## ordered Rb<sub>0.5</sub>Na<sub>0.5</sub>Mg<sub>0.25</sub>Zn<sub>0.75</sub>P in No. 42
TASK results
remark: doubtful
reciprocal of the direction-averaged inverse hole effective mass: 0.590 m0

## Si3C in C2/m
DFT (PBEsol) results
remark: without LO-TO splitting
maximum zone-center phonon frequency (no LO-TO splitting): 699 cm^-1

## Fe<sub>5</sub>Si in No. 12
DFT (PBEsol) results
D(E) averaged from about 0.4 eV below to about 0.4 eV above E<sub>F</sub>: 0.881 states/eV per atom
spin polarisation in the vicinity of the Fermi level: 4.93 %
maximum atom-resolved spin moment: 2.370 μB

## CoSnCl4F2 in P-1
HSE06 hybrid DFT results
computed E<sub>g</sub>: 3.23 eV

## HfZr2TiO8 in I-42m
GW (G₀W₀@r2SCAN) results
computed E<sub>g</sub> (direct): 5.652 eV

## TiVGe in I4/mmm
MACE-MPA-0 (machine-learned potential) results
remark: without LO-TO splitting
maximum zone-center phonon frequency (no LO-TO splitting): 274 cm^-1

## ordered Sc<sub>0.5</sub>Al<sub>0.5</sub>N in No. 115
HSE06 hybrid DFT results
computed E<sub>g</sub> (direct): 4.194 eV

## LaN<sub>2</sub> in No. 139
MACE-MPA-0 (machine-learned potential) results
remark: doubtful: the cell is unstable against strain in DFT
bulk modulus K: 105 GPa

## AgInMnS<sub>3</sub> in No. 1
r2SCAN meta-GGA results
VRH shear modulus G: 15.50 GPa
Young's modulus (Voigt–Reuss–Hill average): 42.76 GPa
highest Gamma-point phonon wavenumber of the calculated cell: 339.1 cm^-1
maximum atom-resolved spin moment: 4.287 μB
Poisson's ratio (Voigt–Reuss–Hill average): 0.379
polycrystalline longitudinal elastic wave velocity v<sub>l</sub>: 4.256 km/s

## β-oxalic acid (C<sub>2</sub>H<sub>2</sub>O<sub>4</sub>)
rVV10 results
remark: without LO-TO splitting
maximum zone-center phonon frequency (no LO-TO splitting): 2816 cm^-1

## C<sub>2</sub>SiTi in No. 160
WC results
remark: doubtful: it includes the strain energy of another functional's geometry
formation energy: -0.08 eV per atom

## Ba2SrTi3O9 in P3m1
DFT (PBEsol) results
computed E<sub>g</sub> (direct): 2.423 eV

## TaNb2Ag6In3 in Cmmm
DFT (PBEsol) results
formation energy: 0.15 eV per atom

## CdCu<sub>2</sub>S<sub>2</sub>SeSiTe in No. 1
r2SCAN meta-GGA results
highest Gamma-point phonon wavenumber of the calculated cell: 473.3 cm^-1
mixing energy relative to Cu<sub>2</sub>CdSiS<sub>2</sub>Se<sub>2</sub> and Cu<sub>2</sub>CdSiS<sub>2</sub>Te<sub>2</sub> in the C2 structure: 6.495 meV per atom

## La4O in Pm-3m, -0.8% biaxial strain in the (110) plane
r2SCAN meta-GGA results
D(E) averaged from about 0.2 eV below to about 0.2 eV above E<sub>F</sub>: 1.063 states/eV per atom
strain energy: 1.203 meV per atom
average in-plane stress (tensile positive): -0.828 GPa

## CHf<sub>2</sub>InTi in No. 123
r2SCAN meta-GGA results
D(E) averaged from about 0.2 eV below to about 0.2 eV above E<sub>F</sub>: 0.648 states/eV per atom
ħω_p (directional average): 3.218 eV
ω<sub>p</sub> (basal plane): 3.442 eV
free-carrier plasma energy in the c direction: 2.716 eV
direction-averaged ρλ: 16.02 10⁻¹⁶ Ω m²
product of resistivity and electron mean free path in the ab plane: 14.21 10⁻¹⁶ Ω m²

## LaMoO<sub>4</sub> in No. 15
DFT (PBEsol) results
lattice parameter along the a axis: 7.086 angstrom
b-axis lattice constant: 11.43 angstrom
unit cell dimension c: 5.108 angstrom
ρ: 6.197 g/cm^3
average nearest-neighbor distance: 1.960 angstrom
β (conventional cell): 129.3 °

## ordered Cs<sub>0.4</sub>Li<sub>0.6</sub>At in No. 12, (100) biaxial strain, ε = +3.6%
DFT (PBEsol) results
lowest q = 0 optical phonon frequency ν<sub>opt</sub> (minus sign if imaginary): 20.52 cm^-1

## AsBaPS<sub>8</sub>Ti in No. 143
PET-OMAD-S+D3(BJ) (machine-learned potential) results
VRH shear modulus G: 30.26 GPa
Young's modulus (Voigt–Reuss–Hill average): 72.97 GPa
highest Gamma-point phonon wavenumber of the calculated cell: 584.8 cm^-1
Poisson's ratio (Voigt–Reuss–Hill average): 0.206
polycrystalline longitudinal elastic wave velocity v<sub>l</sub>: 4.662 km/s
polycrystalline transverse sound velocity: 2.837 km/s

## NaCl-type OSr
HSE06 hybrid DFT results
computed E<sub>g</sub> (direct): 4.815 eV
expt.: smallest direct gap 5.79 eV (NaCl type, single crystal, 2 K, direct gap at X point)

## AgAuPd<sub>2</sub> in No. 10
HSE06 hybrid DFT results
remark: without LO-TO splitting
maximum zone-center phonon frequency (no LO-TO splitting): 197 cm^-1

## LaTi2Ir3 in P4/mmm
vdW-DF results
remark: doubtful
D(E) averaged from about 0.2 eV below to about 0.2 eV above E<sub>F</sub>: 0.404 states/eV per atom

## BF<sub>4</sub>H<sub>3</sub>O in No. 2, at 1.5 gigapascals
PET-OMAD-S+D3(BJ) (machine-learned potential) results
lowest q = 0 optical phonon frequency ν<sub>opt</sub> (minus sign if imaginary): 76.37 cm^-1

## AsGaIn<sub>5</sub>P<sub>5</sub> in No. 156, (11-20) plane strained biaxially by +2%, remaining dimensions unchanged
GFN1-xTB (tight binding) results
remark: without LO-TO splitting
maximum zone-center phonon frequency (no LO-TO splitting): 338 cm^-1